Computed values

1. tetragonal LiCuMnF6 (No. 102): r2SCAN largest altermagnetic splitting between spin-up and spin-down bands 0.05 eV, avg. altermagnetic splitting ΔE_avg 0.014 eV, energy by which the lowest altermagnetic ordering is favored over its best non-AM competitor 5.9 meV per magnetic atom
2. monoclinic Cu2Ga4Te7 (No. 5): r2SCAN mean atomic volume 29.1 A^3/atom
3. cubic MnCuZn2 (No. 225): r2SCAN E_form -0.09 eV atom⁻¹
4. rhombohedral NaNiAsO4 (No. 148): r2SCAN+U calculated smallest direct band-gap energy Eg,dir 3.68 eV
5. rhombohedral KTl(CO3)2 (No. 148): r2SCAN+rVV10 net magnetic moment μ 0.00 μB per atom
6. KCaO6(O2) (Iba2): r2SCAN (remark: the magnetic order is undecided) net magnetic moment μ 0.10 μB per atom
7. tetragonal CsBr2 (No. 139): G0W0 with the Bethe-Salpeter equation (from r2SCAN) calculated optical gap E_opt from G_0W_0 plus the Bethe-Salpeter equation 2.65 eV, lowest direct exciton energy (G0W0+BSE) 2.70 eV, calculated exciton binding energy included in the optical gap 1.14 eV
8. Na2TlLuO4 (P2/m): r2SCAN mass of O2 liberated in step 1 per unit mass of starting material 3.3 %